{"compound": "adlayer of HfCp on Si-terminated HfSi(210) (axes b < c < a)", "system": "lateral cell area: 2.14 nm²", "method": "rev-vdW-DF2", "electron work function at a surface coverage of 0.5 nm⁻² [eV]": 4.03, "average QTAIM (Bader) charge per adsorbate at 0.5 nm⁻² [e]": 0.55, "electron work function at a surface coverage of 3.3 nm⁻² [eV]": 3.21, "average QTAIM (Bader) charge per adsorbate at 3.3 nm⁻² [e]": 0.29, "electron work function at a surface coverage of 3.7 nm⁻² [eV]": 3.42, "average QTAIM (Bader) charge per adsorbate at 3.7 nm⁻² [e]": 0.30}
{"compound": "intermediate of the gas-phase oxidative addition Ru(CH3)Cp(CO) + CH4 → RuH(CH3)2Cp(CO)", "system": "singlet state, after bond formation but before bond cleavage", "method": "ωB97X-D3(BJ)", "distance between the C and H atoms whose bond is broken in the reaction [Å]": 1.14, "C–H Mayer BO (bond cleaved in the reaction)": 0.81, "Ru-C bond distance (bond that forms during the reaction) [Å]": 2.57, "Mayer bond order for the ruthenium–carbon bond established in the course of the reaction": 0.24, "Ru-H bond distance (bond that forms during the reaction) [Å]": 1.87, "Mayer bond order for the ruthenium–hydrogen bond established in the course of the reaction": 0.18}
{"compound": "H3PO4-mediated Si–O bond hydrolysis in SiF3–OSi(OH)F2 (SiO2 cluster model) in water", "system": "1 M etchant plus 3 more explicit water molecules, associative channel, second alternative to the lowest channel identified", "method": "ωB97M-V/SMD//B3LYP-D4", "remark": "this method missed its lab check; rough, as a constrained structure stands in for a saddle", "effective activation Gibbs energy at 25 °C (maximum rise above the lowest preceding minimum, reactants included) [kJ mol⁻¹]": 51.4}
{"compound": "MgZnO2(Pmc21):Nb_Mg 6.25%, 1.3×10²¹ cm⁻³", "system": "ordered alloy supercell, periodic charge-neutral doping, pristine r2SCAN lattice constants, SOC not included", "method": "LAK on r2SCAN geometries", "remark": "not checked against measurements", "Fermi level position above the CBM (pristine host, same electron density, compensating jellium) [eV]": 1.086}
{"compound": "gallium vacancy near the heterointerface of pseudomorphic Al0.25Ga0.75N grown on GaN(0001)", "system": "in Al0.25Ga0.75N, 6.1 Å from interface 2 (GaN (000-1), N face, against Al0.25Ga0.75N), 4 N neighbours", "method": "HSE06", "remark": "one site in one model; this method missed its lab check", "isotropic part of the 14N hyperfine tensor at the atom with the largest spin, charge state -2 [MHz]": 35.2}
{"compound": "product complex for the gas-phase ligand-exchange reaction Hf(CH3)Cl3 + Al(CH3)3 → Hf(CH3)2Cl2 + Al(CH3)2Cl", "system": "singlet state", "method": "PW6B95-D3(BJ)//ωB97X-D3(BJ)", "remark": "not checked against measurements", "enthalpy at 298 K with respect to the infinitely separated reactants [kJ mol⁻¹]": -68.3}
{"compound": "the reaction Ni(tmeda)Cl2* + Al* → Ni(tmeda)Cl* + AlCl* on Al-terminated Ni2Al3(10-11)", "system": "tmeda: tetramethylethylenediamine", "method": "harmonic transition-state theory on optB88-vdW//rev-vdW-DF2", "remark": "the same calculation in rev-vdW-DF2 missed its lab check on barriers; the barrier may be too low, as DFT didn't follow the whole path", "log10 of the forward rate constant in s⁻¹ at 200 °C, per site at unit coverages": 7.3, "log10 of the forward rate constant in s⁻¹ at 300 °C, per site at unit coverages": 8.3, "log10 of the forward rate constant in s⁻¹ at 400 °C, per site at unit coverages": 8.9, "300 °C reverse rate constant per site at unit coverages, log10(k/s⁻¹)": 5.4}
{"compound": "hydroxylated wurtzite ZnO(0001), with 5.6 bridging OH per nm²", "system": "C atom (in C2H6Al; bonded to 3 H and Al; C-Al 1.96 Å) of reacted AlMe3 (split into C2H6Al (on O) and CH3 (on Zn)), coverage 0.92 per nm²", "method": "PBEsol ΔSCF on r2SCAN+rVV10 geometries", "remark": "its lab check passed, but had no case like this; the slab has an unscreened polarization field; the slab's own field lowers the top's lines by roughly 0.2 eV against the substrate's; other products may be lower", "E_B(C 1s) (adsorbate-free surface E_vac = 0, calibrated to one experimental line) [eV]": 286.58}
{"compound": "orthorhombic Hf0.5Zr0.5O2(100) on amorphous SiO2", "system": "Si atom (bonded to 2 O at 1.65 to 1.74 Å, 1 Hf at 2.60 Å and 1 Zr at 2.76 Å; 1.0 Å from the defect's centre; 0.1 Å into the amorphous SiO2 from the interface) at an O vacancy (charge -2; 0.4 Å into the orthorhombic Hf0.5Zr0.5O2 from the interface) in a stack", "method": "r2SCAN ΔSCF on HSE06 geometries", "remark": "atoms' shifts narrowly missed their lab check; one small model of the interface; the alloy is an ordered stand-in; the frozen core made Si's shifts 12% too large in test molecules", "Si 2p core-level shift relative to the same atom in the defect-free structure [eV]": -4.13}
{"compound": "amorphous Ta40W35Si25 with one added Nb atom", "system": "seeded in the largest open-volume sites and relaxed, site-averaged", "method": "r²SCAN", "remark": "a learned potential made the glass", "q_Bader(Nb) at the lowest-barrier saddle point [e]": 0.47, "Nb Bader volume in the transition state for the lowest-barrier migration hop [Å³]": 15.4, "magnetic moment on Nb at the transition state for the lowest-energy-barrier hop [μ_B]": 0, "shortest interatomic distance to Nb at the saddle point of the minimum-barrier jump [Å]": 2.52}
{"compound": "MgAl2O4 spinel", "system": "W_{i}", "method": "r²SCAN", "Bader charge of the W atom in charge state +4 [e]": 2.35, "Bader charge of the W atom in charge state +3 [e]": 1.89, "Bader charge of the W atom in charge state +2 [e]": 1.29, "Bader charge of the W atom in charge state +1 [e]": 0.48, "Bader charge of the W atom in charge state 0 [e]": -0.13, "Bader charge of the W atom in charge state -1 [e]": -0.80}
{"compound": "grain-boundary diffusion of S in the fcc Ir Σ5 (001) twist boundary", "method": "PBEsol", "remark": "the same calculation in r2SCAN missed its lab check", "energy of the segregated solute minus that at its most stable site in bulk Ir [eV]": -1.63}
{"compound": "amorphous Ga-Zn oxide (Ga:Zn = 1:5)", "system": "Zn atom (neighbours O at 1.94, 2.03, 2.05 and 2.18 Å; nearest metal Zn at 2.94 Å; 5.17 Å from the defect) at an O vacancy holding one H (charge 0; as H on metal; the missing O was bonded to 2 Ga and 1 Zn; nearest metals Ga at 1.8 Å, Ga at 1.8 Å, Zn at 1.9 Å, Zn at 3.3 Å and Zn at 3.4 Å)", "method": "r²SCAN", "remark": "a learned potential made the glass; it may ionize in a larger cell; this form is never the stable one in HSE06", "local s spin magnetization inside the PAW sphere [electrons]": 0.003, "on-site p spin magnetisation within the PAW radius [electrons]": 0.002, "d-projected spin population within the atomic PAW sphere [electrons]": 0.002}
{"compound": "atom of magnesium in place of silicon at the coincidence boundary between the Si-terminated (111) face of CoSi2 and (0001)-oriented β-Si3N4", "system": "A = 0.49 nm² per solute, coincidence lattice of 4:1 surface meshes, azimuthal rotation 0°, Si3N4 strained by -1.2% and -1.2%", "method": "r²SCAN", "remark": "this method missed its lab check; an idealized interface, with no sites tried inside the Si3N4; depends on the coverage, as the cell is narrow; the fracture surfaces are metastable", "ΔW_sep per solute atom (Rice-Wang), solute on the CoSi2 fracture surface, negative for embrittlement [eV]": -0.36, "areal change in work of separation caused by the solute (negative if embrittling), solute on the CoSi2 fracture surface [J m-2]": -0.12}
{"compound": "monoclinic ZrO2", "space_group": "P21/c", "system": "Si on Zr's site next to Ti on Zr's site, charge +1, spin 1/2, about C1 symmetry, nucleus: Zr with 7 O at 2.04 to 2.27 Å, 2.24 Å from the atom with the most spin", "method": "r2SCAN on HSE06 geometries", "remark": "a lower, rearranged state exists", "C_Q(⁹¹Zr) [MHz]": 19.0, "integrated spin magnetization in the atom's Voronoi volume [electrons]": -0.004}
{"compound": "sulfur substituting for aluminum at the coincidence interface of NiAl(110) with N-terminated wurtzite-type AlN(000-1)", "system": "on the most open Al position, 1 solute per 0.93 nm², 8:11 surface-cell ratio, 12.4° in-plane rotation, AlN under 3.7% and -2.7% strain", "method": "r²SCAN", "remark": "not checked against measurements; an idealized interface, with no sites tried inside the AlN", "E_seg relative to a substitutional site in bulk NiAl (negative if bound) [eV]": -1.67}
{"compound": "amorphous In-Ga-Zn oxide (In:Ga:Zn = 10:1:1)", "system": "O atom (neighbours Zn at 1.88 Å (which has 3 O), In at 2.18 Å (5 O), In at 2.29 Å (6 O), In at 2.36 Å (6 O); 2.85 Å from the defect) at an O vacancy (charge +2; the missing O was bonded to 2 In and 1 Zn; nearest metals In at 2.4 Å, Zn at 2.5 Å, In at 2.6 Å, In at 3.3 Å and In at 3.6 Å)", "method": "LAK ΔSCF on r2SCAN geometries", "remark": "not checked against measurements; a learned potential made the glass; the structure isn't a minimum in HSE06; includes a lasting rearrangement of the glass; without the cell's charged background, about 0.2 eV higher per unit of positive charge", "XPS chemical shift ΔE_b of the O 1s level relative to its mean in the defect-free film [eV]": 0.30}
{"compound": "GaN", "system": "Pt_{i}, charge +1, spin 1/2, about C1 symmetry, nucleus: Ga with 4 N at 1.89 to 2.05 Å and 1 Pt at 2.48 Å, 2.48 Å from the atom with the most spin", "method": "PBEsol on HSE06 geometries", "remark": "the isotropic part lacks core polarization", "isotropic hf interaction constant a of ⁶⁹Ga [MHz]": -56.5, "b(⁶⁹Ga) (axial hf term, A∥ = a + 2b) [MHz]": -3.17}
{"compound": "organosilicate glass (SiCOH) with one methyl group to each Si (modelled as Si22C22O33H66)", "system": "one NO molecule, at one cell's bottleneck, centred 1.61 Å from the nearest atom of the undisturbed glass, closest contact O to H 2.47 Å, at the transition state", "method": "r2SCAN+rVV10", "remark": "the glass is a bond-switching model; the search can miss sites where the gas takes an electron or reacts; what the saddle joins is unconfirmed; a lower path may be missing; the top is approximate, as no saddle converged", "overall charge on the molecule by Bader partitioning [e]": -0.03, "retained fraction of the free molecule's spin moment, m/m_free": 0.97, "intramolecular bond length [Å]": 1.166, "maximum atomic displacement of the glass [Å]": 1.40, "strain energy of the glass network [eV]": 0.27}
{"compound": "single W adatom on Ir-substituted Mo(110) (Ir in 1/4 of the top layer)", "method": "transition-state theory on r2SCAN+rVV10", "remark": "not checked against measurements; the added element's arrangement is assumed; the prefactor is assumed, and may be tenfold off", "adatom-surface atom exchange rate per path at 25 °C [s⁻¹]": 1.8e-18, "adatom-surface atom exchange rate per path at 100 °C [s⁻¹]": 2.1e-12, "adatom-surface atom exchange rate per path at 250 °C [s⁻¹]": 1.7e-05, "adatom-surface atom exchange rate per path at 400 °C [s⁻¹]": 0.12}
{"compound": "RuAl", "space_group": "Pm-3m", "system": "I migration by the interstitial mechanism, at rest I takes a site of Al and pushes that atom out", "method": "r²SCAN", "remark": "not checked against measurements; the lowest interstitial has a host atom off its site, which may take a high barrier to reach; the small cell strains the interstitial, raising its energy; the small cell strains the saddle, raising its energy; reaching this path from the most stable site may cost more", "migration barrier for 3D diffusion without ZPE correction [eV]": 1.64, "activation barrier for 3D migration including zero-point vibrational energy [eV]": 1.63}
{"compound": "HfO2/SiO2 gate stack on Si(001)", "system": "O atom (bonded to 2 Si at 1.60 to 1.65 Å with an angle of 154°; 2.5 Å from the defect's centre; at the Si/SiO2 interface at the channel's upper face) at interstitial H (charge +1; 0.9 Å into the Si from the Si/SiO2 interface at the channel's upper face) in a stack", "method": "r2SCAN ΔSCF on HSE06 geometries", "remark": "atoms' shifts narrowly missed their lab check; one small model of the interface", "ΔBE of O 1s (reference: mean line inside the a-SiO2 on top of the channel, defect absent) [eV]": -0.09}
{"compound": "2H-WS2", "system": "Mo_{W}–H_{i}, 2H polytype, at the measured lattice, charge 0, Cs symmetry, local vibrational mode: the 2nd highest of 4, a bend or wag of H across its bond to S", "method": "PBEsol", "vibrational frequency in the harmonic approximation [cm-1]": 592}
{"compound": "reaction of the HF2⁻ anion with ScF2(H2O)–NHSc(OH)2(H2O) (model compound for ScN) that cleaves the Sc–N linkage in water", "system": "with 3 extra explicit water molecules and 1 M etchant, route where the new group first attaches to the metal", "method": "LC-ωPBE-D3(BJ)/SMD//B3LYP-D4", "remark": "this method missed its lab check; includes the metal's uptake of water; the metal may hold too few waters; forms with a further bridge, which can be much lower, were left out", "G_rel of the reactant complex (RC) at 25 °C, with the infinitely separated reactants set to zero [kJ mol⁻¹]": -77.2, "Gibbs free energy of the first transition state (Sc-F bond formation) relative to the separated reactants at 25 °C [kJ mol⁻¹]": -52.5, "G(first intermediate) − G(separated reactants) at 25 °C (intermediate with the bond intact and a new non-water group on the metal) [kJ mol⁻¹]": -108.8, "free energy of the second transition state (formation of the Sc–F bond) relative to the isolated reactants at 25 °C [kJ mol⁻¹]": -78.4, "G(INT2) − G(separated reactants) at 25 °C (bond intact, new non-aqua ligand on the metal) [kJ mol⁻¹]": -123.2, "G(TS3, Sc-N breaking + H transfer) − G(separated reactants) at 25 °C [kJ mol⁻¹]": -79.5}
{"compound": "AlH3(N(CH3)3) adsorbed on the Al/Ir-terminated (110) surface of IrAl, precovered with 2.9 CH2CHCH2/nm²", "system": "lateral cell area: 1.02 nm²", "method": "optB88-vdW//rev-vdW-DF2", "remark": "the same calculation in rev-vdW-DF2 missed its lab check on clean surfaces; a bond is so stretched that an adsorbate may be little more than its pieces; it may split as it lands", "E_ads − E_ads(clean surface), positive if weaker [eV]": 0.70}
{"compound": "Mg impurity in the coherent twin boundary (Σ3 [1-10](111) symmetric tilt) of FCC Rh", "system": "on Rh sites, solute coverage 5.33 atoms/nm²", "method": "r²SCAN", "minimum Mg-Rh distance [Å]": 2.69, "Bader charge q_B of the Mg impurity [e]": 1.61, "expansion normal to the boundary relative to the clean boundary [Å]": 0.05}
{"compound": "Mo3Si", "space_group": "Pm-3n", "system": "Rh migration by the interstitial mechanism", "method": "RPBE on r2SCAN geometries", "remark": "not checked against measurements", "migration barrier in all three dimensions [eV]": 0.90, "formation energy of the highest transition state for Rh migration, referenced to bulk Rh [eV]": 6.45}
{"compound": "beta-Si3N4", "space_group": "P6_3/m, no. 176", "system": "C_{N}–H_{i}, 3-fold Si-coordinated N site, mean distance 1.74 Å, total magnetic moment 1 μB for q = -1 and 0 μB for q = -2, metastable configuration for q = -1", "method": "r²SCAN", "remark": "one charge is never the lowest (negative U); the pair isn't bound at some charges; one vibration describes it poorly; such barriers missed their lab check, and real ones can be far lower", "classical electron-capture energy barrier from the crossing of the configuration-coordinate curves, initial charge -1 [eV]": 0.18}
{"compound": "MgO(100) (clean surface)", "system": "surface O atom (bonded to 4 Mg, and to N of the adsorbate; 0.6 Å above the adsorbate-free surface's top heavy atom) beside reacted NF3 (split into FN (on Mg and O) and 2 × F (on Mg)), surface coverage 0.71 nm⁻²", "method": "r2SCAN ΔSCF on r2SCAN+rVV10 geometries", "remark": "its lab check passed, but had no case like this; other products may be lower", "initial-state contribution to the O 1s core-level shift relative to the substrate peak [eV]": 5.13}
{"compound": "amorphous In-Zn oxide (In:Zn = 1:5)", "system": "Zn atom (with a share of the trapped electrons; neighbours O at 1.97, 1.99 and 2.07 Å; nearest metal Zn at 2.51 Å; 1.59 Å from the defect) at an O vacancy (charge 0; the missing O was bonded to 4 Zn; nearest metals Zn at 1.6 Å, Zn at 1.8 Å, Zn at 1.8 Å, Zn at 2.2 Å and Zn at 2.7 Å)", "method": "HSE06 ΔSCF on r2SCAN geometries", "remark": "not checked against measurements; a learned potential made the glass; it may ionize in a larger cell", "XPS chemical shift ΔE_b of the Zn 2p level relative to its mean in the defect-free film [eV]": 0.03}
{"compound": "Al2SiO5 on GaN(0001)", "system": "N atom (bonded to 4 Ga at 1.90 to 2.00 Å; 2.3 Å from the defect's centre; 6.2 Å into the GaN from the interface at the N face (000-1) of GaN) at interstitial H (charge -1; 4.9 Å into the GaN from the interface at the N face (000-1) of GaN) in a stack", "method": "PBEsol ΔSCF on HSE06 geometries", "remark": "atoms' shifts narrowly missed their lab check; one small model of the interface", "N 1s core-level shift relative to the same atom in the defect-free structure [eV]": -0.57, "N 1s initial-state shift referenced to the same atom without the defect [eV]": -0.53, "final-state contribution to the N 1s core-level shift relative to the same atom without the defect [eV]": -0.04}
{"compound": "initially bare monoclinic HfO2(-111), then modified (O replaced by S: 3.1 per nm²)", "system": "recoil ejection of HfS from the surface, kick along the outward normal to the group HfS as a whole with ligands that it shared with its neighbours, which has 4 Hf-O, 1 Hf-S and 1 S-Hf bonds to the surface and whose Hf lies 1.48 Å below the highest atom, 1.31 nm² cell at 0 K, one trajectory after a recoil of 17.27 eV, the departing fragment being the kicked atoms with any ligands that hung on them, less any that have broken away", "method": "r2SCAN molecular dynamics", "remark": "may be off, as the trajectory didn't conserve energy well", "elevation gain of the departing fragment at 14.43 fs [Å]": 0.56, "elevation gain of the departing fragment at 29.12 fs [Å]": 1.08, "elevation gain of the departing fragment at 42.4 fs [Å]": 1.51, "elevation gain of the departing fragment at 60.1 fs [Å]": 2.01, "elevation gain of the departing fragment at 80.83 fs [Å]": 2.52, "elevation gain of the departing fragment at 107.83 fs [Å]": 3.05}